First-principles data

HSE predicts that V on Ga's site in ZnInGaO4 (R3m) (ordered model, charge +2) (remark: its small supercell probably lowers the symmetry) has a V–O distance to the 3 nearest O neighbors of 1.76 Å, a radial force constant kr between V and each of its 3 nearest O neighbours of 17.1 eV/Å², a 4th shortest V–O interatomic distance of 1.87 Å, a V–O stretching force constant for the 4th nearest O atom of 4.6 eV/Å², a 5th shortest V–O interatomic distance of 1.93 Å and a V–O stretching force constant for the 5th nearest O atom of 2.4 eV/Å².